Computed values

According to LDA, tetragonal CuW₈ (I4/mmm, tetragonal) has a density of states N(E) averaged over approximately E_F ± 0.2 eV of 0.763 states/eV per atom.

According to PBEsol, TiMo2Pt2Al4 (C222) (at 4 GPa) has a mean atomic volume of 14.8 Å³ per atom.

According to optB86b-vdW+SOC, L12 Fe₃Ge (parallel (FM) spin order) has a magnetization M of 1.55 μB/atom. When Fe3Ge (cubic, Pm-3m) is measured, the saturation moment per atom is 1.65 μB.

According to LDA, trigonal Hf₂Ni₄ZnGa (P3̄m1, trigonal) (+1.6% axial strain in the [11̄00] direction) has a density of states N(E) averaged over approximately E_F ± 0.2 eV of 0.641 states/eV per atom.